Q: What does r2SCAN+rVV10 give for KCoO2 [Cmcm]?
A: The compression modulus is 44 GPa.